DFT results

crystal, space group, system, theory, remark, result
4H-SiC, -, "interstitial boron atom (B_{i}), 4H polytype, charge +2, spin 1/2, about C3v symmetry, nucleus: Si with 4 C at 1.87 to 1.94 Å, 2.46 Å from the atom with the most spin, mean of 3 alike", DD-PBE0 on HSE06 geometries, the isotropic part lacks core polarization, isotropic ²⁹Si hyperfine coupling a -47.7 MHz; axial ²⁹Si hyperfine coupling b (A∥ = a + 2b) -1.83 MHz
the fourth transition state in the aqueous cleavage of the Si-N bond of SiF3-NHSiH3 (a cluster model of silicon nitride) by OH⁻ with N(CH3)4⁺, -, "3 further explicit waters, etchant at 1 mol/L, its parts already together, associative path; at this point: Si-N breaks", ωB97M-V/SMD//B3LYP-D4, -, Si-N Wiberg bond order (bond to the leaving group) 0.26; intrinsic atomic orbital charge on the central Si 1.96 e; intrinsic atomic orbital charge on the leaving N -0.96 e
3R-MoS2, R3m, In on Mo's site, r2SCAN+rVV10, -, Bader charge of the In atom (defect charge -2) 1.38 e; Bader charge of the In atom (defect charge -3) 1.38 e
P-for-Cu substitution at the (101)[010] symmetric tilt grain boundary in the θ phase CuAl2, -, solute concentration at the boundary of 1 atom/0.92 nm², RPBE, not checked against measurements; a lower structure of the clean boundary exists; the solute relaxes over 1 Å off that site, segregation energy from a substitutional site in bulk CuAl2 (negative if bound) (most stable site) 0.04 eV
"monoclinic (P21/c) HfO2 with La on 3.12% of the cation sites, Sc on 3.12% of the cation sites and compensating vacancies on 1.56% of the O sites", -, "stress-free, one quasi-random Hf30LaScO63 cell", r2SCAN meta-GGA, not checked against measurements, calculated band gap (counting any defect levels) 4.06 eV
aqueous-phase [Hg(C2H3N3)(H2O)5]2+, -, "octahedral, singlet, ligand bound by 1 ring N, protonated at ring N; ligand, in any protonation state: 1,2,4-triazole", B3LYP-D4/C-PCM with no outer waters, -, bond length from Hg to the ligand's ring N 2.183 Å; shortest bond length from Hg to water 2.290 Å; longest bond length from Hg to water 2.622 Å
"zinc- and silicon-codoped wurtzite GaN, with 16.7% and 16.7% of cation sites occupied, respectively", -, "zero external stress, random alloy modelled by one Ga32Zn8Si8N48 SQS, no domain walls", HSE06 hybrid DFT, not checked against measurements, "piezoelectric constant e33 0.70 C/m²; piezoelectric constant e31 -0.39 C/m²; piezoelectric constant e15 -0.28 C/m²; piezoelectric constant e31,f of a clamped film -0.57 C/m²"
formation of the SiBr⁺/O⁻ ion pair in electron collisions with free SiOBr molecules, -, -, PBE0-D3(BJ)//ωB97X-D3(BJ), not checked against measurements, thermochemical threshold energy at 0 K 11.52 eV